Within r²SCAN, a CaScSe₂(112̄0) slab in R3̄m (7.9 Å thick layer) is found to have a calculated band-gap energy of 0.0 eV. Within HSE06, an YGeS(101) slab in P4/nmm (6.9 Å thick layer) is found to have an E_vac − E_CBM of 4.0 eV. As measured, undoped SrTiP2O8 (phase not stated) has an optical gap of 3.6 eV (UV absorption edge, UV-Vis absorption). Within B3LYP, Cl replacing O (Cl_O) (site 4 of 4) in SrTiP₂O₈ in C2/c (6.25% Cl-doped) (remark: doubtful) is found to have a calculated largest energy gap near the Fermi level of 2.002 eV and a calculated HOMO-LUMO gap of 2.002 eV. Within HSE06, B replacing N (B_N) in pyrite-type SiN₂ (1-in-16 replacement) is found to have an a of 4.460 angstrom, a mean dopant–nearest-neighbour distance of 1.423 angstrom and a change in average atomic volume of 2.778 %. a Zr₈Cu(100) slab in I4/mmm (14.2 Å thick layer) was studied in r²SCAN, where its surface energy per unit area equals 1.8 J m⁻². Within r²SCAN, Pt substituting for Au in BaAu3Ga2 in P6/mmm (1 in 18) is found to have a substitution energy E_sub of -0.6 eV. an InSnBi(100) slab in I4mm (9.0 Å thick layer) was studied in r²SCAN+SOC (remark: doubtful: it includes the strain energy of another functional's geometry), where its surface energy per unit area equals 0.3 J m⁻². Within GGA-PBEsol, O replacing N (O_N) in Ti₄SnSiN₂ in P6̄m2 (1-in-8 replacement) (remark: doubtful) is found to have a substitution energy E_sub of -0.9 eV. PtNi₆Zn₂ in C2/m was studied in GGA-PBEsol, where its softest optical mode frequency at q = 0 (negative if unstable) equals 95.92 cm⁻¹. CsRbK4Br6 in C2/m was studied in EV93 (remark: doubtful), where its directionally averaged hole effective mass (harmonic mean) equals 1.696 m0. Within PBEsol+DMFT, Sb substituting for S (next to 3 Nb) in NbPtS4 in P-3m1 (1 in 16) is found to have a highest long-lived on-site d-electron moment in the paramagnetic (PM) phase of 0.222 Bohr magnetons and a largest instantaneous d-shell magnetic moment of 1.700 Bohr magnetons. Y₃NiCu₂Al₃ in P6̄2m was studied in GGA-PBEsol, where its atomic volume equals 18 A^3/atom. Within DD-r²SCANH, BaPbTiSnO6 in Pmmm is found to have a calculated band-gap energy of 4.3 eV. Within HSE06, Zr₂Nb₂C₃ in R3̄m is found to have a DOS near E_F (about ±0.2 eV) of 0.314 states/eV per atom. a Pb₇S₅Se₂(010) slab in P1̄ (8.5 Å thick layer) was studied in WC (remark: doubtful: it includes the strain energy of another functional's geometry), where its surface energy per unit area equals 0.6 J m⁻². Within GGA-PBEsol, the (10-10) surface of NiAs-type AlP in P63/mmc (15.5 Å film) is found to have a vacuum work function of 5.7 eV. The (11-20) surface of NiB4 in R-3m (7.2 Å film) was studied in HSE06, where its vacuum work function equals 5.2 eV. Within HISS, Co₂Ni₃Al₂ in C2/m (remark: doubtful: the cells may be in different spin or electronic states, so their differences needn't come from the stated change) is found to have a largest atomic spin magnetic moment of 1.944 Bohr magnetons. A neutral vacancy on the Y sublattice (V_Y) (3-fold site) in Y₃N₂ in R3̄m (35-atom supercell, N-rich conditions) was studied in HSE06 (remark: doubtful: it includes the strain energy of another functional's geometry), where its defect formation energy equals 0.1 eV. Within TM, a MgTl₂SiTe₄(100) slab in I4̄2m (12.5 Å thick layer) is found to have a VBM depth below vacuum of 5.5 eV. The (100) facet of LaCoPO (lanthanum cobalt oxyphosphide) in P4/nmm (9.7 Å thick layer) was studied in vdW-DF-C09 (remark: doubtful: it includes the strain energy of another functional's geometry), where its surface energy per unit area equals 1.4 J m⁻². Sn replacing Bi (Sn_Bi) in Hf₆VBi₂ in P31m (1-in-6 replacement) was studied in r²SCAN+SOC, where its DOS near E_F (about ±0.4 eV) equals 0.728 states/eV per atom. Within SCAN+rVV10, a Ti₃Ta₂C₄(001) slab in C2/m (19.6 Å thick layer) is found to have a vacuum work function of 3.9 eV. A neutral Ag-on-Au antisite defect (Ag_Au) in Au₂AgAl in P4/mmm (pure-element reservoirs, 32-atom supercell) was studied in HSE06 (remark: doubtful: it includes the strain energy of another functional's geometry), where its defect formation energy equals 0.3 eV.